Simulation summary

crystal  symmetry  system  method  result
CaMgNb₂B₈  Immm  -  PBEsol+DMFT  largest local d moment surviving at long times in the paramagnet 0.063 μB; largest instantaneous d-shell magnetic moment 1.668 μB; quasi-particle mass in units of the bare band mass 1.036
Ni₃CuPt₂  C2/m  -  PBEsol+DMFT  largest local d moment surviving at long times in the paramagnet 0.446 μB; largest instantaneous d-shell magnetic moment 1.048 μB; quasi-particle mass in units of the bare band mass 2.253
cobalt(II) orthovanadate  P1̄  -  PBEsol+DMFT  largest local d moment surviving at long times in the paramagnet 2.872 μB; largest instantaneous d-shell magnetic moment 2.903 μB
NiAuSn  I4/mmm  -  PBEsol+DMFT  largest local d moment surviving at long times in the paramagnet 0.116 μB; largest instantaneous d-shell magnetic moment 0.968 μB; quasi-particle mass in units of the bare band mass 1.368
CuSe2  Pnnm  -  PBEsol+DMFT  largest local d moment surviving at long times in the paramagnet 0.017 μB; largest instantaneous d-shell magnetic moment 0.434 μB; quasi-particle mass in units of the bare band mass 1.009
PdAuCuIn  P-1  -  PBEsol+DMFT  largest local d moment surviving at long times in the paramagnet 0.015 μB; largest instantaneous d-shell magnetic moment 0.650 μB; quasi-particle mass in units of the bare band mass 1.008
ScRh₂Si₂  Fmmm  -  PBEsol+DMFT  largest local d moment surviving at long times in the paramagnet 0.048 μB; largest instantaneous d-shell magnetic moment 1.164 μB; quasi-particle mass in units of the bare band mass 1.035
MnGa2Se4  I-4  -3.6% biaxial strain in the (001) plane, other dimensions held  PBEsol+DMFT  largest local d moment surviving at long times in the paramagnet 4.778 μB; largest instantaneous d-shell magnetic moment 4.802 μB
CoCuAl₂  P4/mmm  constrained to the TiCuAl₂ lattice  PBEsol+DMFT  largest local d moment surviving at long times in the paramagnet 0.420 μB; largest instantaneous d-shell magnetic moment 1.443 μB; quasi-particle mass in units of the bare band mass 1.576
MgCuNi₂C  P4/mmm  -  PBEsol+DMFT  largest local d moment surviving at long times in the paramagnet 0.083 μB; largest instantaneous d-shell magnetic moment 0.988 μB; quasi-particle mass in units of the bare band mass 1.236
WNi₄  R3̄m  constrained to the WPd₄ lattice  PBEsol+DMFT  largest local d moment surviving at long times in the paramagnet 0.611 μB; largest instantaneous d-shell magnetic moment 1.071 μB; quasi-particle mass in units of the bare band mass 2.678
Co₃PtN  Pm3̄m  -  PBEsol+DMFT  largest local d moment surviving at long times in the paramagnet 0.892 μB; largest instantaneous d-shell magnetic moment 1.652 μB; quasi-particle mass in units of the bare band mass 2.437
VOs  Pm3̄m  -  PBEsol+DMFT  largest local d moment surviving at long times in the paramagnet 0.294 μB; largest instantaneous d-shell magnetic moment 1.808 μB; quasi-particle mass in units of the bare band mass 1.256
CuCrO2  Cmcm  -1.5% uniaxial strain along [100]  PBEsol+DMFT  largest local d moment surviving at long times in the paramagnet 2.884 μB; largest instantaneous d-shell magnetic moment 3.037 μB
Ti₂SnN  P6₃/mmc  -  PBEsol+DMFT  largest local d moment surviving at long times in the paramagnet 0.154 μB; largest instantaneous d-shell magnetic moment 1.573 μB; quasi-particle mass in units of the bare band mass 1.213
CuSn₃O₄  Amm2  -  PBEsol+DMFT  largest local d moment surviving at long times in the paramagnet 0.003 μB; largest instantaneous d-shell magnetic moment 0.193 μB; quasi-particle mass in units of the bare band mass 1.000